Calculated properties

Compound; Space group; System; Theory; Mean LTC at 300 K (phonon Boltzmann equation, machine-learned force field) [W/m-K]; Largest eigenvalue of the κ_l tensor at 300 K (MLIP + BTE) [W/m-K]; Lattice contribution to the thermal conductivity at 300 K, minimized over direction (Boltzmann equation, ML interatomic potential) [W/m-K]; Ratio of maximum to minimum directional lattice thermal conductivity at 300 K from the Boltzmann transport equation with a machine learning interatomic potential; Mean lattice contribution to the thermal conductivity at 300 K with all elements monoisotopic (Boltzmann equation, machine-learnt potential) [W/m-K]; Mode-averaged relative phonon linewidth ⟨Γ/ω⟩ (MLFF + BTE, 300 K) [%]
hexagonal lithium niobite; P63/mmc, no. 194; temperature: 300; Boltzmann equation in PET-MAD, on a structure that the potential relaxed and DFT didn't; 13.60; 17.98; 4.83; 3.72; 13.68; 2.39
orthorhombic PtGe3O8; Cmmm, no. 65; temperature: 300; Boltzmann equation in PET-MAD, on a structure that the potential relaxed and DFT didn't; 32.96; 44.67; 26.22; 1.70; 34.01; 0.83